transition-state theory on ωB97M-V//r2SCAN+rVV10 (no better than guessing on published processes) run on amorphous WO3 with 4.1 OH per nm² (a model of tungsten's native oxide) versus amorphous SiO2 with 4.1 OH per nm², initial uptake of tetraisopropoxohafnium with no inhibitor, precursor at 10 Pa (remark: r2SCAN+rVV10 missed its lab check on sticking probabilities; first steps on ideal surfaces, not a film's selectivity; one patch of a glass that a learned potential made; the slab has a lower form; this approach missed its lab check on selectivity; uptake on oxidised W may be too high) finished: log10 of the uptake rate on oxidised W over that on SiO2 (150 °C) = 0.0, log10 of the uptake rate on oxidised W over that on SiO2 (250 °C) = 0.0, log10 of the uptake rate on oxidised W over that on SiO2 (350 °C) = 0.0